At the r2SCAN+D4 level, the (100) surface of ScBr2Cl (C2/m) shows a valence band maximum below the vacuum level of 7.58 eV. At the r²SCAN level, hexagonal Pt2Si shows a current spin polarisation (positive for majority spin) of 0.00 %, a minimum directional plasma frequency of 3.63 eV, a largest principal value of the plasma frequency tensor of 4.54 eV, a bulk resistivity times mean free path, ρ_0λ of 22.5 10⁻¹⁶ Ω m², a best-axis ρλ product of 16.7 10⁻¹⁶ Ω m² and a ρ_0λ along the worst transport axis of 27.3 10⁻¹⁶ Ω m². At the HSE06+D3 level, GeSi4 (Pnma) shows a formation enthalpy of 0.01 eV per atom. At the HSE06 level, RbIrTaO6 (Imm2) shows a calculated VBM–CBM gap of 1.39 eV. According to r²SCAN, the (001) surface of HfWRe2N6 (C2221) has a γ_surf of 2.40 J m⁻². At the r2SCAN+rVV10 level, CaNiCo2O6 (C2/m) (temperature: 300) shows a r2SCAN Boltzmann-transport lattice thermal conductivity κ_l along the best-conducting direction at 300 K of 44.55 W/m·K, an average LTC at 300 K excluding isotope scattering, from r2SCAN Boltzmann transport calculations of 31.62 W/m·K, a four-phonon scattering rate of heat-carrying phonons normalized to their total rate at 300 K (Boltzmann equation, r2SCAN functional) of 4.7 %, a thermal-conductivity-weighted median phonon mean free path at 300 K from r2SCAN BTE calculations of 38.2 nm, a κ_lat along the a axis at 300 K from the phonon Boltzmann equation in r2SCAN of 44.55 W/m·K and a r2SCAN lattice thermal conductivity κ_L in the b direction at 300 K from the phonon Boltzmann equation of 39.70 W/m·K. According to HSE06+D3, W5Te2Se2S6 (P-6) has a formation enthalpy of -0.67 eV per atom. According to Boltzmann equation in the hybrid HSE06, delafossite CuFeO2 (R-3m) (temperature: 300) has a mode-averaged relative phonon linewidth ⟨Γ/ω⟩ (HSE06 + BTE, 300 K) of 1.84 % and a proportion of lattice thermal conductivity due to interband phonon tunnelling at 300 K (Boltzmann transport, HSE06) of 0.96 %.